Computed values

tetragonal Pd2LuSi2 (space group I4/mmm) was studied in r2SCAN, where its energy of formation equals -0.92 eV per atom.
tetragonal Cu2AuPd5 (space group I4/mmm) was studied in MACE-MPA-0 (machine-learned potential), where its energy of formation equals -0.07 eV per atom.
tetragonal ordered Mg0.5Hg0.5S (space group I41/amd) was studied in LDA, where its energy of formation equals -0.98 eV per atom.
Within r2SCAN, Ge2SnTe3S (space group Cm) is found to have an energy of formation of -0.10 eV per atom.